Computed values

## amorphous InGaZnO4 generated with a cooling rate of 3 K/ps, O atom (neighbours Zn at 2.03 Å (which has 4 O), In at 2.12 Å (6 O), In at 2.26 Å (6 O), In at 2.42 Å (5 O); 3.22 Å from the defect) at interstitial H (charge -1; as H on metal; nearest metals In at 1.8 Å, Zn at 1.9 Å, Zn at 2.1 Å, Zn at 2.3 Å and In at 3.2 Å)
r2SCAN ΔSCF results
remark: not checked against measurements; a learned potential made the glass; usually not the lowest form at this charge; includes a lasting rearrangement of the glass; without the cell's charged background, about 0.2 eV higher per unit of positive charge
O 1s XPS binding energy shift vs. the mean over O atoms in the defect-free film: -0.22 eV